Calculated properties

crystal, space group, system, functional, remark, result
NbW2Mo3, Amm2, -, r²SCAN+SOC, -, density of electronic states g(E) within roughly 0.2 eV on either side of the Fermi level 0.444 states/eV per atom
LiTiB, #63, -, HSE06, -, density of electronic states g(E) within roughly 0.2 eV on either side of the Fermi level 0.403 states/eV per atom
MnP-type NiSi, #62, -2% uniaxial strain along [001], AM05, -, density of electronic states g(E) within roughly 0.2 eV on either side of the Fermi level 0.230 states/eV per atom; ΔE vs. the undeformed cell 2.074 meV atom⁻¹; longitudinal stress in uniaxial tension (+) or compression (−) -2.703 GPa
Pd2LaBaSb2, #164, -, rSCAN, -, density of electronic states g(E) within roughly 0.2 eV on either side of the Fermi level 0.300 states/eV per atom
Mo2Ti3, #166, -, HSE06, -, density of electronic states g(E) within roughly 0.2 eV on either side of the Fermi level 0.700 states/eV per atom
Tl2Au4SbBi, #69, -, LDA, doubtful, density of electronic states g(E) within roughly 0.2 eV on either side of the Fermi level 0.426 states/eV per atom
MgYIr2In2, P-3m1, -, PBEsol, -, density of electronic states g(E) within roughly 0.2 eV on either side of the Fermi level 0.405 states/eV per atom; Hill shear modulus 29.42 GPa; Hill-averaged Young's modulus 80.99 GPa; elastic stiffness constant C11 197.6 GPa; elastic stiffness constant C12 155.8 GPa; elastic stiffness constant C13 70.48 GPa
B2 CoAl, Pm-3m, +3.6% shear strain between [110] and [001], rSCAN, -, density of electronic states g(E) within roughly 0.2 eV on either side of the Fermi level 0.405 states/eV per atom; mean magnitude of the group velocity on the Fermi surface 3.105 10⁵ m/s; ΔE vs. the undeformed cell 7.792 meV atom⁻¹; shearing stress 5.748 GPa
Y2SbO2, #139, -, PBEsol, -, density of electronic states g(E) within roughly 0.2 eV on either side of the Fermi level 0.131 states/eV per atom; Hill shear modulus 38.74 GPa; Hill-averaged Young's modulus 99.99 GPa; elastic stiffness constant C11 152.9 GPa; elastic stiffness constant C12 69.44 GPa; elastic stiffness constant C13 39.35 GPa
ScZrRuZn, F-43m, -, sX-LDA, -, density of electronic states g(E) within roughly 0.2 eV on either side of the Fermi level 0.588 states/eV per atom
LaCa2C2, #166, -, LDA, -, density of electronic states g(E) within roughly 0.2 eV on either side of the Fermi level 1.408 states/eV per atom
InAg3Ba2, #8, -, OFR2, -, density of electronic states g(E) within roughly 0.2 eV on either side of the Fermi level 0.627 states/eV per atom
Ti2AuZn, I4/mmm, on the lattice of Ti2PdZn, LDA, -, density of electronic states g(E) within roughly 0.2 eV on either side of the Fermi level 1.028 states/eV per atom; mean magnitude of the group velocity on the Fermi surface 4.119 10⁵ m/s
BeSe2, C2/m, -, SCAN+rVV10, -, density of electronic states g(E) within roughly 0.2 eV on either side of the Fermi level 0.162 states/eV per atom; mean magnitude of the group velocity on the Fermi surface 5.214 10⁵ m/s
Al2Ga2N3P, #156, -0.8% biaxial strain in the (0001) plane, r²SCAN, -, density of electronic states g(E) within roughly 0.2 eV on either side of the Fermi level 0.043 states/eV per atom; ΔE vs. the undeformed cell 1.760 meV atom⁻¹; direction-averaged in-plane stress σip (positive for tension) -2.695 GPa
Mo2Ag2Cu, I4mm, +2.4% uniaxial strain along [001], revTPSS, -, density of electronic states g(E) within roughly 0.2 eV on either side of the Fermi level 0.708 states/eV per atom
ZnCuBa2, #160, -, HSE06+D3(BJ), -, density of electronic states g(E) within roughly 0.2 eV on either side of the Fermi level 0.742 states/eV per atom; mean magnitude of the group velocity on the Fermi surface 4.322 10⁵ m/s
Ir2B, #194, -, LDA, -, density of electronic states g(E) within roughly 0.2 eV on either side of the Fermi level 0.636 states/eV per atom
Ti3Y, #63, on the lattice of ScTi3, HSE12s, -, density of electronic states g(E) within roughly 0.2 eV on either side of the Fermi level 0.679 states/eV per atom
TaMoTiSe6, #156, -, r²SCAN+rVV10, -, density of electronic states g(E) within roughly 0.2 eV on either side of the Fermi level 0.446 states/eV per atom
Zn6Cu, #225, -, HISS, -, density of electronic states g(E) within roughly 0.2 eV on either side of the Fermi level 0.232 states/eV per atom
Al4GaInPd4, #12, -1% uniaxial strain along [001], SOGGA, -, density of electronic states g(E) within roughly 0.2 eV on either side of the Fermi level 0.252 states/eV per atom; ΔE vs. the undeformed cell 0.813 meV atom⁻¹; longitudinal stress in uniaxial tension (+) or compression (−) -1.568 GPa
In2Lu6O, #225, -, vdW-DF2, -, density of electronic states g(E) within roughly 0.2 eV on either side of the Fermi level 0.970 states/eV per atom
AlNiPtTi, #216, -, r²SCAN, -, density of electronic states g(E) within roughly 0.2 eV on either side of the Fermi level 0.793 states/eV per atom; mean magnitude of the group velocity on the Fermi surface 3.165 10⁵ m/s; direction-averaged ωp 3.979 eV; direction-averaged ρλ 10.45 10⁻¹⁶ Ω m²